We ran PET-OMat-S+D3(BJ) (machine-learned potential) on WMo3S6Se2 (P-6m2) and found that its energy of formation is -0.9 eV per atom.